Al_In-H complex near the amorphous Al2O3/bixbyite In2O3(001) interface, 6.6 Å past interface 1 into the bixbyite In2O3
functional: HSE06
remark: one site in one model; its depth differs with its charge; this method missed its lab check
E(+3/+1) − EV in bixbyite In2O3: 0.78 eV